CoCa2TeO6 (space group P21/c), (010) surface, d_slab = 5.6 Å; DFT (PBEsol) (remark: doubtful); γ_surf: 0.90 J/m2
Sn2AuLi2 (space group I41/amd), (001) surface, d_slab = 14.7 Å; BEEF-vdW (remark: doubtful: it includes the strain energy of another functional's geometry); γ_surf: 0.93 J/m2